optB88-vdW+U gives CoTiO3 (R-3) a magnetic moment of 0.6 μB per atom.
GGA-PBE gives hexagonal La2ScFeO6 (P-6m2) (remark: not the ground state) a magnetic moment of 0.4 μB per atom.
LDA gives the (110) surface of Fe3Sn (Fm-3m) (4.2 Å film) a magnetic moment of 1.7 μB per atom.
r2SCAN+rVV10 gives the (110) surface of L10 PdNi (P4/mmm) (9.4 Å film) a magnetic moment of 0.6 μB per atom.
GGA-PBEsol gives trigonal CoPd3Ag5Sn3 (P3m1) a magnetic moment of 0.2 μB per atom.
r2SCAN+rVV10 gives a two-dimensional structure of CdCl2-type cobalt chloride (R-3m) (thickness 1 layer) a magnetic moment of 1.0 μB per atom.
LDA predicts that monoclinic MnP2GeSe6 (C2) has a magnetic moment of 0.5 μB per atom.
PBE+D3(BJ) predicts that monoclinic VSnS2Se2 (Pm) has a magnetic moment of 0.1 μB per atom.
GGA-PBEsol gives a (10-10) film of VP (about 8 Å thick, with Se for the outermost P) (remark: doubtful) a magnetic moment of 0.1 μB per atom.
GGA-PBE predicts that the (010) surface of CoAuSe4 (P21/c) (12.0 Å film) has a magnetic moment of 0.1 μB per atom.
GGA-PBEsol gives tetragonal Mn2FeCoPd2Ni10 (I4/mmm) a magnetic moment of 1.2 μB per atom.
LDA predicts that monoclinic Co2AgPd (P2/m) has a magnetic moment of 0.9 μB per atom.
RPBE predicts that a (010) film of HfTiSi2 (about 10 Å thick (on the ordered crystal's own axes), with Ta for the outermost Hf) has a magnetic moment of 0.1 μB per atom.
WC predicts that TiAu2 (I4/mmm) has a magnetic moment of 0.1 μB per atom.
revPBE predicts that the (010) surface of CoFe (Cmme) (4.0 Å film) has a magnetic moment of 2.3 μB per atom.
GGA-PBEsol predicts that tetragonal Li6VBr7Cl (I4mm) has a magnetic moment of 0.2 μB per atom.
GGA-PBEsol predicts that B2 MnPd (remark: not the ground state) has a magnetic moment of 2.2 μB per atom.
GGA-PBEsol gives Ca2TiMn2O8 (C2/m) a magnetic moment of 0.5 μB per atom.
GGA-PBE gives Co3Ag (Pmmn) a magnetic moment of 1.3 μB per atom.
GGA-PBE gives trigonal Pd5Ni (P-3m1) a magnetic moment of 0.4 μB per atom.
GGA-PBE predicts that the (101) surface of tetragonal manganese distannide (MnSn2) (I4/mcm) (film 4.1 angstroms in thickness) has a magnetic moment of 1.0 μB per atom.
GGA-PBE predicts that a monoclinic KFeSe2(001) slab (C2/c) (film 5.2 angstroms in thickness) (remark: not the ground state) has a magnetic moment of 0.7 μB per atom.
GGA-PBEsol predicts that an orthorhombic Fe2CoNi(110) slab (Pmmm) (film 4.1 angstroms in thickness) has a magnetic moment of 2.1 μB per atom.
In experiments on CrTe (P63/mmc), the saturation moment per atom is 1.2 μB (extrapolated to 0 K). revPBE predicts that NiAs-type chromium monotelluride has a magnetic moment of 1.8 μB per atom.